Simulation summary

HSE06 gives substitutional Pd in diamond cubic Si (charge -1, spin 1/2, about C1 symmetry, nucleus: Si with 4 Si at 2.35 to 2.36 Å, 6.0 Å from the atom with the most spin) (remark: not the lowest state that a search found; the ground state is unsure) a net spin on the atom (in its Voronoi cell) of 0.031 electrons, a net s spin on the atom (in its PAW sphere) of 0.003 electrons, a net p spin on the atom (in its PAW sphere) of 0.012 electrons and a net d spin on the atom (in its PAW sphere) of 0.001 electrons.